Simulation summary

CCSD(T)//ωB97X-D3(BJ) run on gaseous InMe(OMe), name: methoxo(methyl)indium (remark: not checked against measurements) finished: VIE = 7.47 eV, IP_ad = 6.59 eV, vertical first electron affinity = 1.41 eV, adiabatic electron affinity (EA_a) = 1.79 eV, VDE (anion) = 2.08 eV
r²SCAN+rVV10 run on unsupported (011) nanosheet comprising 8 cationic layers of orthorhombic Pca21-ZrO2, polar axis ∥ c, biaxial strain ε = -3%, uncapped, P+ and P− faces as in the as-cut film (remark: not checked against measurements; the film left that phase as it relaxed, and what it became depends on the search) finished: mean QTAIM charge of the cations in cation plane 1 from the surface at the positive end of the polarization = 2.62 e, mean QTAIM charge of the cations in cation plane 2 from the surface at the positive end of the polarization = 2.65 e, mean QTAIM charge of the cations in cation plane 3 from the surface at the positive end of the polarization = 2.66 e, mean QTAIM charge of the cations in cation plane 4 from the surface at the positive end of the polarization = 2.67 e, mean QTAIM charge of the cations in cation plane 5 from the surface at the positive end of the polarization = 2.67 e, mean QTAIM charge of the cations in cation plane 6 from the surface at the positive end of the polarization = 2.66 e
transition-state theory on HSE06-D3(BJ)//r²SCAN+rVV10 run on OH-terminated amorphous Al2O3 (7.2 OH nm⁻²), reaction [C2F3O2]* + Mo(CO)6 → [C2F3O2]Mo(CO)5* + CO at a full inhibitor layer of CF3COOH (bound by CF3COOH + OH* → C2O2F3* + H2O; 3.6 per nm²), less one molecule per cell,, 1.11 nm² supercell, gas pressure 10 Pa (remark: not checked against measurements; one patch of a glass that a learned potential made; the slab has a lower form; with estimated vibrations) finished: log₁₀ of the net reaction rate per surface site (s⁻¹) at 150 °C, side reactions ignored = -7.3, log₁₀ of the net reaction rate per surface site (s⁻¹) at 250 °C, side reactions ignored = -5.9, log₁₀ of the net reaction rate per surface site (s⁻¹) at 350 °C, side reactions ignored = -4.9
ωB97M-V/SMD//B3LYP-D4 run on third intermediate in the aqueous cleavage of the Zn-O bond of Zn(OH)(H2O)2-OGa(OH)2(H2O) (a cluster model of an oxide of In, Ga, Zn or Sn, such as IGZO or ITO) by oxalic acid, 3 further explicit waters, etchant at 1 mol/L, a path on which the metal first binds the new group; at this point: with the bond whole and a new group other than water on the metal finished: Wiberg index of the scissile Zn–O bond to the leaving group = 0.12, IAO-derived charge of the zinc center = 1.56 e, partial charge on the leaving oxygen from intrinsic atomic orbital analysis = -0.92 e
B3LYP-D4/C-PCM run on second intermediate in the aqueous cleavage of the Si-Si bond of SiH-Si at a corner of a ten-atom cage cut from silicon and capped with H, as on a (111) face (a cluster model of silicon) by F⁻, 3 further explicit waters, etchant at 1 mol/L, associative path; at this point: with the bond broken and a new group on the center finished: Si–Si_LG distance (LG: leaving group) = 3.637 Å, Si-F bond length (entering group) = 1.671 Å, entering group–reaction centre–leaving group bond angle = 170 °
transition-state theory on RPBE with r²SCAN+rVV10's prefactor run on a single Co adatom on Ir(100) (remark: the same calculation in r2SCAN+rVV10 missed its lab check on barriers; the prefactor is assumed, and may be tenfold off) finished: site-exchange rate per path with a top-layer atom, 25 °C = 1.6e-07 s⁻¹, site-exchange rate per path with a top-layer atom, 100 °C = 0.0013 s⁻¹, site-exchange rate per path with a top-layer atom, 250 °C = 38 s⁻¹, site-exchange rate per path with a top-layer atom, 400 °C = 12000 s⁻¹
scalar-relativistic ωB97M-V run on isolated system of one neutral potassium atom and one neutral titanium atom, state: lowest found, energy reference: free atoms (remark: not checked against measurements) finished: potential energy of interaction with the atoms 0.5 Å apart = 887.9 eV, potential energy of interaction with the atoms 0.6 Å apart = 531.7 eV, potential energy of interaction with the atoms 0.7 Å apart = 324.7 eV, potential energy of interaction with the atoms 0.8 Å apart = 196.7 eV, potential energy of interaction with the atoms 0.9 Å apart = 124.2 eV, potential energy of interaction with the atoms 1 Å apart = 84.01 eV
r²SCAN with half a core hole run on a-In–Ga–Zn–O with cation ratio In:Ga:Zn = 4:1:1, O atom (neighbours Ga at 1.84 Å (which has 5 O), In at 2.06 Å (6 O), In at 2.17 Å (6 O)), pristine, quenched model 2, 1 eV broadening, energies calibrated against the measured ZnO peak (remark: such values missed their lab check; a learned potential made the glass) finished: O K-edge XANES onset energy at σ = 0.25 Mb = 531.88 eV, intensity-weighted mean energy of the O K-edge absorption (528–548 eV) = 538.76 eV, O K-edge XANES peak energy (peak 1 of 3) = 534.7 eV, energy of the 2nd of 3 peaks in the O K-edge XANES = 538.0 eV, O K-edge absorption peak energy (3rd of 3 peaks) = 546.7 eV
LAK on r²SCAN geometries run on reduced-density amorphous InGaZnO4 (ρ = 5.24 g cm⁻³), O atom (neighbours Zn at 1.93 Å (which has 4 O), Zn at 2.09 Å (4 O), In at 2.14 Å (5 O), In at 2.17 Å (5 O); 2.39 Å from the defect) at interstitial H (charge 0; as H on metal; nearest metals Zn at 1.7 Å, Zn at 2.3 Å, Zn at 2.9 Å, Ga at 3.1 Å and In at 3.4 Å) (remark: a learned potential made the glass; this form is never the stable one in HSE06) finished: integrated s spin density within the atom's PAW sphere = 0.005 electrons, p-orbital spin population in the atom's PAW sphere = 0.093 electrons
harmonic transition-state theory on RPBE//rev-vdW-DF2 run on the reaction cyclo[C(CH2CH3)CH2CH2CH2CH]* → cyclo[C(CH2CH3)CH2CH2CHCH]* + H* on Al/Co-terminated CoAl(110) finished: log10 of the backward rate constant in site⁻¹ s⁻¹ at 300 °C and unit coverages = 6.7, base-10 logarithm of the reactive sticking coefficient at 300 °C = -11.6
TASK on r²SCAN geometries run on germanium-doped InAs (F-43m) with a dopant concentration of 6.6×10²⁰ atoms/cm³ (3.7% of the arsenic replaced), ordered neutral dopants, r2SCAN+rVV10 lattice parameters of the pristine host, spin-orbit coupling neglected (remark: the same calculation in HSE06 missed its lab check) finished: calculated Δ(EC − EV) of the pristine host with the same density p of jellium-compensated holes = 0.014 eV, increase in the optical gap ΔEg,opt (undoped host, equal hole density in jellium) = 0.416 eV, optical effective mass for the same hole doping modelled by a uniform neutralising background instead of dopants = 0.467 m_0, ħω_p (unscreened, undoped host with jellium background, equal hole density) = 1.39 eV
B2GP-PLYP-D3(BJ)//ωB97X-D3(BJ) run on dissociation of AlHFCl into AlHCl and F in the gas phase (remark: not checked against measurements) finished: dissociation energy at 0 K = 6.68 eV
r²SCAN+rVV10 on rev-vdW-DF2 geometries run on adsorbate-free Cu(111) surface, ordered monolayer of the amine C6H7N (R-NH2 → RNH2*, R = phenyl) (remark: not checked against measurements; a small difference, which magnifies errors; at one density or more, not every molecule is bonded to the surface) finished: energy change per molecule added on taking the packing density from 3.64 to 4.55 per nm² (negative if energy is released) = -0.8 eV, energy change per molecule added on taking the packing density from 4.55 to 5.21 per nm² (negative if energy is released) = 0.6 eV
transition-state theory on ωB97M(2)//PBE0-D3(BJ) run on gas-phase reaction Ga(OtBu)3 + H2O → Ga(OH)(OtBu)2 + tBuOH (remark: not checked against measurements; the saddle lies below the separated products; the reactants first form a complex; the barrier from the reactants' complex may be much higher) finished: common logarithm of the pseudo-unimolecular rate constant in s⁻¹ at 200 °C with the co-reactant at 100 Pa = 5.5, common logarithm of the pseudo-unimolecular rate constant in s⁻¹ at 300 °C with the co-reactant at 100 Pa = 5.0, common logarithm of the pseudo-unimolecular rate constant in s⁻¹ at 400 °C with the co-reactant at 100 Pa = 4.7
DFT-r2SCAN run on oxygen vacancy (V_O) in the vicinity of the Al2O3/GaN(0001) interface, 1.1 Å into amorphous Al2O3 from interface 1, Ga face (0001) of GaN against Al2O3, site bonded to 2 Al + 1 Ga (remark: one site in one model; includes a wider rearrangement of the stack; a lower structure may be missing; the same calculation in HSE06 missed its lab check) finished: E(+2/0) − EV, with EV of GaN = 1.80 eV
r²SCAN+rVV10//rev-vdW-DF2 run on CH2CHCCH* → CHCHCCH* + H* on Rh(211) (remark: not checked against measurements; the slab's lower magnetic state isn't used) finished: ΔE_rxn (species adsorbed separately) = -0.13 eV